{"compound": "C16 Al2Cu", "system": "(101) slab, 3.8 Å thin film", "method": "PBE+D4", "electronic density of states near the Fermi level (within about 0.2 eV) [states/eV per atom]": 0.505}
{"compound": "AgCoNiAl3", "space_group": "P3m1", "system": "(11-20) slab, 8.4 Å thin film", "method": "DFT (PBE)", "electronic density of states near the Fermi level (within about 0.2 eV) [states/eV per atom]": 0.606}
{"compound": "IrNiSi2", "system": "(010) film, around 12 Å in thickness, indices relative to the ordered structure's axes", "method": "r2SCAN+rVV10", "electronic density of states near the Fermi level (within about 0.2 eV) [states/eV per atom]": 0.309}
{"compound": "α-NbPd3", "system": "(100) slab, 3.9 Å thin film", "method": "DFT (PBEsol)", "electronic density of states near the Fermi level (within about 0.2 eV) [states/eV per atom]": 1.180}
{"compound": "thorium digermanide", "space_group": "Cmmm", "system": "(100) slab, 4.0 Å thin film", "method": "r2SCAN+D3(BJ)-ATM", "electronic density of states near the Fermi level (within about 0.2 eV) [states/eV per atom]": 0.947}
{"compound": "MnCoB4", "space_group": "Pmm2", "system": "(110) slab, 4.7 Å thin film", "method": "DFT-LDA", "electronic density of states near the Fermi level (within about 0.2 eV) [states/eV per atom]": 0.557}
{"compound": "Ni2GeSi", "space_group": "P21/m", "system": "(010) slab, 5.1 Å thin film", "method": "DFT (PBEsol)", "electronic density of states near the Fermi level (within about 0.2 eV) [states/eV per atom]": 0.546}
{"compound": "δ-Ni2Al3", "space_group": "P-3m1", "method": "DFT (PBEsol)", "electronic density of states near the Fermi level (within about 0.2 eV) [states/eV per atom]": 0.271}
{"compound": "L10 NiCu", "space_group": "P4/mmm", "system": "(110) surface, 10.3 Å film", "method": "DFT-LDA", "remark": "doubtful", "electronic density of states near the Fermi level (within about 0.2 eV) [states/eV per atom]": 1.316}
{"compound": "LiCa2Mg", "space_group": "Fm-3m", "system": "(110) slab, 8.4 Å thin film", "method": "DFT (PBE)", "electronic density of states near the Fermi level (within about 0.2 eV) [states/eV per atom]": 0.988}
{"compound": "Ag2CuIn", "space_group": "P3m1", "system": "(11-20) slab, 6.0 Å thin film", "method": "r2SCAN meta-GGA", "remark": "doubtful", "electronic density of states near the Fermi level (within about 0.2 eV) [states/eV per atom]": 0.376}
{"compound": "GeCSi6", "space_group": "Cm", "system": "(010) surface, 9.1 Å film", "method": "DFT-LDA", "electronic density of states near the Fermi level (within about 0.2 eV) [states/eV per atom]": 0.271}
{"compound": "Nb3Mo4", "space_group": "C2/m", "system": "(100) slab, 10.1 Å thin film", "method": "DFT (PBEsol)", "electronic density of states near the Fermi level (within about 0.2 eV) [states/eV per atom]": 1.032}
{"compound": "WC-type tantalum nitride", "system": "(11-20) slab, 5.9 Å thin film", "method": "DFT (PBEsol)", "electronic density of states near the Fermi level (within about 0.2 eV) [states/eV per atom]": 0.562}
{"compound": "WC-type niobium nitride", "space_group": "P-6m2", "system": "(11-20) slab, 7.3 Å thin film", "method": "PW91", "electronic density of states near the Fermi level (within about 0.2 eV) [states/eV per atom]": 0.541}
{"compound": "WCoB", "space_group": "Pnma", "system": "(001) slab, 9.8 Å thin film", "method": "DFT (PBEsol)", "electronic density of states near the Fermi level (within about 0.2 eV) [states/eV per atom]": 0.651}